Formula & System & Method & Remark & Spin-up minus spin-down s-electron count in the atomic PAW sphere [electrons] \\
\hline
amorphous InGaZnO4 of low density (5.53 g/cm³) & H atom (neighbours Zn at 1.79 Å (which has 4 O), In at 2.43 Å (5 O); nearest O at 2.14 and 2.25 Å) with the most spin in its sphere at interstitial H (charge 0; as H on metal; nearest metals Zn at 1.8 Å, In at 2.4 Å, Zn at 2.5 Å, In at 2.9 Å and Ga at 3.2 Å) & HSE06 on r²SCAN geometries & a learned potential made the glass; this form is never the stable one in HSE06 & 0.274 \\